Calculated properties

| Crystal | Symmetry | Method | Result |
|---|---|---|---|
| cubic HfS2 (hafnium disulfide) | Pa-3, cubic | derived from perturbation theory for the dielectric response (r²SCAN) | highest principal index of refraction 3.33; maximum principal value of the hafnium Born effective charge tensor 7.49 e |
| monoclinic ZrSn2S6 | C2/m, monoclinic | derived from perturbation theory for the dielectric response (r²SCAN) | highest principal index of refraction 2.93; maximum principal value of the zirconium Born effective charge tensor 7.39 e |
| needle-like strontium hafnium selenide | - | derived from perturbation theory for the dielectric response (r²SCAN) | highest principal index of refraction 2.98; maximum principal value of the hafnium Born effective charge tensor 7.04 e |
| Ruddlesden-Popper Sr2ZrO4 | I4/mmm | derived from perturbation theory for the dielectric response (r²SCAN) | highest principal index of refraction 1.99; maximum principal value of the zirconium Born effective charge tensor 5.81 e |
| monoclinic PdAs2 (palladium diarsenide) | C2/c, monoclinic | derived from perturbation theory for the dielectric response (r²SCAN) | highest principal index of refraction 5.16; average Pd BEC -1.67 e |
| WOI3 | Immm | derived from perturbation theory for the dielectric response (r²SCAN) | highest principal index of refraction 3.77; maximum principal value of the tungsten Born effective charge tensor 11.36 e |
| rhombohedral Cs3Sc2Cl9 | R-3c, rhombohedral | derived from perturbation theory for the dielectric response (r²SCAN) | highest principal index of refraction 1.72; maximum principal value of the scandium Born effective charge tensor 3.39 e |
| monoclinic NiTe2 (nickel ditelluride) | C2/c, monoclinic | derived from perturbation theory for the dielectric response (r²SCAN) | highest principal index of refraction 5.03; average Ni BEC -1.91 e |
| cubic PdSiSe | P213, cubic | derived from perturbation theory for the dielectric response (r²SCAN) | highest principal index of refraction 4.93; average Pd BEC -2.30 e |
| trigonal MoSe2 (molybdenum diselenide) | P31m, trigonal | derived from perturbation theory for the dielectric response (r²SCAN) | highest principal index of refraction 5.37; average Mo BEC 2.34 e |
| orthorhombic CsPbPS4 | Pnma, orthorhombic | derived from perturbation theory for the dielectric response (r²SCAN) | highest principal index of refraction 2.36; average Pb BEC 3.31 e |
| orthorhombic Ta3O7F | Pmma, orthorhombic | derived from perturbation theory for the dielectric response (r²SCAN) | highest principal index of refraction 2.36; maximum principal value of the tantalum Born effective charge tensor 9.76 e |
| orthorhombic K2Ni3Te4 | Fmmm, orthorhombic | derived from perturbation theory for the dielectric response (r²SCAN) | highest principal index of refraction 3.31; average Ni BEC -0.22 e |
| orthorhombic ZrBr4 (zirconium tetrabromide) | Cmmm, orthorhombic | derived from perturbation theory for the dielectric response (r²SCAN) | highest principal index of refraction 2.14; maximum principal value of the zirconium Born effective charge tensor 6.05 e |
| rhombohedral CsNi2Se3 | R-3m, rhombohedral | derived from perturbation theory for the dielectric response (r²SCAN) | highest principal index of refraction 4.04; average Ni BEC 0.34 e |
| rhombohedral TlScO2 | R-3m, rhombohedral | derived from perturbation theory for the dielectric response (r²SCAN) | highest principal index of refraction 2.99; maximum principal value of the scandium Born effective charge tensor 4.35 e |
| monoclinic AlVO2F4 | Pc, monoclinic | derived from perturbation theory for the dielectric response (r²SCAN) | highest principal index of refraction 1.97; maximum principal value of the vanadium Born effective charge tensor 6.86 e |
| orthorhombic KCuZrSe3 | Cmcm, orthorhombic | derived from perturbation theory for the dielectric response (r²SCAN) | highest principal index of refraction 3.39; maximum principal value of the zirconium Born effective charge tensor 8.39 e |